Calculations on the complex formed by Mg at the Ga position and C at the O position in β-Ga2O3 (C2/m) (charge 0, spin 1/2, on the O site with 3 Ga at a mean 1.91 Å and the Ga site with 6 O at a mean 2.00 Å, about C1 symmetry, nucleus: O with 3 Ga at 1.84 to 1.91 Å, 2.94 Å from the atom with the most spin) with HSE06 yield a net p spin on the atom (in its PAW sphere) of 0.019 electrons. Calculations on the complex formed by Ge at the Al position and Ge at the Al position in alpha-Al2O3 (R-3c) (charge -1, spin 1/2, about C1 symmetry, nucleus: O with 3 Al at 1.82 to 1.94 Å and 1 Ge at 2.04 Å, 2.04 Å from the atom with the most spin) with HSE06 (remark: this charge is never the stable one) yield a net p spin on the atom (in its PAW sphere) of 0.122 electrons.